SnF4(001) slab, reaction Sn* + 4 F* + 2 SiH4(g) → Sn vacancy + SnH2F2(g) + 2 SiH3F(g) at a top Sn atom (originally bonded to 6 F), in-plane supercell area: 1.65 nm2 by HSE06-D3(BJ)//r2SCAN+rVV10 (remark: r2SCAN+rVV10 missed its lab check on which materials etch) -> overall reaction energy per atom removed 2.22 eV